We ran rev-vdW-DF2 on the surface reaction CH$_{3}$* + O* ⟶ CH$_{2}$* + OH* on the Mo(111) slab (remark: not checked against measurements) and found that its reaction energy with each species adsorbed separately is 0.54 eV.

We ran RPBE//rev-vdW-DF2 on the BH(a) → B(a) + H(a) dissociation step on the Ir(211) facet (remark: not checked against measurements) and found that its reaction energy with each species adsorbed separately is -0.40 eV.

We ran rev-vdW-DF2//r2SCAN+rVV10 on the reaction Si-H* + MoO2Cl2 → Si-MoO2Cl* + HCl on SiC (4H polytype, (0001) surface, one H bound to each top Si) (cell footprint 0.98 nm²) (remark: not checked against measurements; on the hexagonally stacked one of this polytype's two terraces) and found that its adsorbed-product state energy with respect to the isolated reactants is 1.05 eV, its overall reaction energy, separated reactants to separated products is 1.26 eV and its desorption energy of the gaseous by-product is 0.22 eV.

We ran ωB97M-V//r2SCAN+rVV10 on the reaction O-H* + SiH2(NEt2)2 → O-SiH2(NEt2)* + HNEt2 (SiH2(NEt2)2 = bis(diethylamino)silane) on methylated a-SiO$_{2}$ slab modeling SiOCH, bearing 2.8 Si-CH$_{3}$ groups and 1.4 OH groups per nm² (cell footprint 1.45 nm²) (remark: not checked against measurements; one patch of a glass that a learned potential made; the slab may have a lower form) and found that its adsorbed-product state energy with respect to the isolated reactants is -1.35 eV, its overall reaction energy, separated reactants to separated products is -1.00 eV and its desorption energy of the gaseous by-product is 0.35 eV.

When C2* → 2 C* on the Ru(10-15) surface is calculated with r2SCAN+rVV10//rev-vdW-DF2 (remark: not checked against measurements), the reaction energy with each species adsorbed separately is 0.09 eV.

When the elementary step CHNH$_{2}$* → NH$_{2}$* + CH* on θ-CuAl$_{2}$(001) with Al termination is calculated with optB88-vdW//rev-vdW-DF2 (remark: not checked against measurements), the reaction energy with each species adsorbed separately is -0.92 eV.

We ran rev-vdW-DF2//r2SCAN+rVV10 on the reaction [I]* + Ru(EtCp)2 → EtCp* + [I]Ru(EtCp) (Ru(EtCp)2 = bis(ethylcyclopentadienyl)ruthenium) at a full inhibitor layer of iodoethane (bound by EtI → C2H5* + I*; 2.7 per nm²) on pristine Cu(111) (cell footprint 1.48 nm²) (remark: not checked against measurements) and found that its overall reaction energy, separated reactants to separated products is 3.16 eV.

We ran rev-vdW-DF2 on the reaction SiBrN(CH3)2* → SiN(CH3)2* + Br* on Si-terminated tetragonal MoSi2(112) (remark: not checked against measurements) and found that its reaction energy with each species adsorbed separately is -0.09 eV.